- ZrPtS₂Se₂ (P3̄m1, no. 164), Bi(Se), 1 in every 8 substituted: rVV10 density of states within about 0.4 eV of the Fermi energy 0.405 states/eV per atom
- InAl4N5 (Imm2), neutral N vacancy (next to 2 Al and 2 In), 50-atom cell: PBEsol total spin moment ms of the cell 1 μB, maximum site-projected spin moment 0.039 μB
- magnesium mercury selenide (MgHgSe₂) (Pna2₁, no. 33), (1 0 0) surface plane, 3.7 Å thin film: HSE06 computed lowest direct band-gap energy E_dir 2.646 eV
- Pb2SnSTe2 (P3m1), Cl substituting for Te (next to 6 Pb), 1 in 8: r²SCAN (remark: doubtful) total spin moment ms of the cell 0.000 μB, maximum site-projected spin moment 0.000 μB
- Hf₂Nb₄CN₅ (P3m1, no. 156), V(Nb)[0] (site 1 of 4), 48-atom supercell, referenced to the pure elements: MACE-MPA-0 (machine-learned potential) formation enthalpy 3.8 eV
- La₃As₂S (Immm, no. 71), (1 0 0) surface plane, 8.5 Å thin film: PBEsol density of states within about 0.2 eV of the Fermi energy 0.503 states/eV per atom
- CaRh2GaSi (P4/nmm), (100) surface, 6.2 Å film: r2SCAN+SOC computed bandgap energy 0.0 eV
- NbNiTe5 (Cmcm), sheet, 1 layer: r²SCAN vacuum work function 4.9 eV
- huntite-type YAl₃B₄O₁₂, Ge(B) (site 1 of 2), 1 in every 8 substituted: HSE06 cell parameter a 9.405 Å, c lattice constant 7.225 Å, average distance from the dopant site to its 3 nearest neighbors 1.733 Å, volumetric strain based on volume per atom 2.760 %
- cesium nickel fluoride (CsNiF₃) (R3m, no. 160), Co(Ni) (site 1 of 2), 1 in every 6 substituted: r²SCAN total spin moment ms of the cell 5 μB, maximum site-projected spin moment 2.670 μB
- vanadium zinc nitride (V₂ZnN) (R3̄m, no. 166), (112̄0) surface plane, 8.6 Å thin film: optB88-vdW density of states within about 0.2 eV of the Fermi energy 0.724 states/eV per atom
- iron nickel germanide (FeNiGe) (P6̄2m, no. 189): mBEEF (remark: doubtful: it includes the strain energy of another functional's geometry) ΔHf -0.2 eV atom⁻¹
- yttrium carbide (Y₂C), (112̄0)-oriented film, thickness of about 7 Å, with substitution of the outermost Y by Sc: r2SCAN+SOC density of states within about 0.2 eV of the Fermi energy 0.960 states/eV per atom
- Hf₂Ag₇Au intermetallic (Amm2, no. 38): LDA ΔHf 0.0 eV atom⁻¹
- BiAs₂S₄ (P1, no. 1), Ge(Bi) (site 1 of 2), 1 in every 4 substituted: r2SCAN+rVV10 energy of substitution 0.8 eV
- zirconium tantalum nickel silicide (ZrTaNi₄Si₄) (Cmmm, no. 65): PET-OMat-S (machine-learned potential) volume per atom 13 Å³/atom